| compound | space group | case | functional | result |
|---|---|---|---|---|
| BeZnGe2As4 | I-4 | - | PET-OMat-S (machine-learned potential) | K_0 63 GPa |
| SiS2 | P42/nmc | in the unit cell of GeS2 | HSE06+D3(BJ) | computed min. direct gap 2.899 eV |
| Y6Ge2Te3Se | C2 | - | hybrid DFT (HSE06) | volume 27.1 A^3/atom |
| GeAlSbSe | P3m1 | - | SevenNet-0+D3(BJ) (machine-learned potential) | lowest Γ-point phonon frequency excluding acoustic modes (imaginary reported as negative) 41.95 1/cm |